With r2SCAN+rVV10, we obtain for a gain peak (mostly the symmetric C-H stretch of CH3 bonded to Si) in the infrared difference spectrum (after less before, reacting groups only, field normal to the surface, 20 cm-1 line width) of the step N-H* + SiMe3(NMe2) → N-SiMe2(NMe2)* + CH4 on β-Si3N4(0001) with 6.0 NH2 and 6.0 NH per nm² (1.5 nm² cell) (remark: not checked against measurements; the product may have lower forms) an IR intensity increase ΔI per cell, as one line of the same peak height of 8.0 km/mol.
Calculations on a gain peak (mostly the rock of CH3 bonded to C; the higher in wavenumber of 2 such) in the infrared difference spectrum (after less before, reacting groups only, field normal to the surface, 20 cm-1 line width) of the step Hf(NEtMe)4 → Hf(NEtMe)3* + NEtMe* on p(2×2) buckled-dimer reconstruction of clean Si(100) (lateral cell size 1.2 nm²) with r2SCAN+rVV10 (remark: not checked against measurements; this method's intensities are noisy on Si and Ge, and weak ones by twofold or more; the product may have lower forms) yield an IR intensity increase ΔI per cell, as one line of the same peak height of 10 km/mol.
Calculations on a gain peak (mostly the O-H stretch of OH bonded to Si) in the infrared difference spectrum (after less before, reacting groups only, field normal to the surface, 20 cm-1 line width) of the step Hf-O-H* + ZrCl4 → Hf-O-ZrCl3* + HCl (earlier: HfCl4 binds at O-H and loses Cl as HCl, then H2O replaces the grafted group's Cl with OH, releasing HCl (three times)) on α-cristobalite SiO2(101) with a single-silanol density of 4.9 nm⁻² (lateral cell size 1.6 nm²) with r2SCAN+rVV10 (remark: not checked against measurements; the product may have lower forms) yield an IR intensity increase ΔI per cell, as one line of the same peak height of 11 km/mol.